- BeF<sub>3</sub>Li in No. 148: HSE06 computed lowest direct bandgap 9.85 eV
- Br<sub>3</sub>PrSrTe in No. 99: r²SCAN+rVV10 volume per atom 30.1 Å³ per atom
- ZnPd2AuO6 in Cmmm: PBEsol, quasi-harmonic to first order mean linear CTE (300–1000 K, PBEsol) 8.5 ppm/K, PBEsol coefficient of linear thermal expansion (CLTE) at room temperature, averaged over the three axes 7.1 ppm/K, mode-averaged Grüneisen parameter at room temperature calculated with the PBEsol functional 1.39
- Au<sub>3</sub>Cs<sub>3</sub>Sb<sub>2</sub> in No. 166: r2SCAN computed Kane energy E<sub>P</sub> of the lowest direct interband transition 0.95 eV
- GeIn<sub>4</sub>S<sub>4</sub>Si in No. 11: HSE06 volume per atom 27.8 Å³ per atom
- I<sub>2</sub>Se<sub>2</sub>Sn<sub>3</sub> in No. 166: optB86b-vdW volume per atom 32.5 Å³ per atom
- MoRh<sub>2</sub>Tc in No. 25: r2SCAN magnetization M 0.00 μB per atom
- FrO<sub>12</sub>Te<sub>2</sub>V<sub>3</sub> in No. 173: r²SCAN, for one domain at 0 K absolute value of the piezoelectric charge constant d<sub>33</sub> along the c axis 1.1 pC/N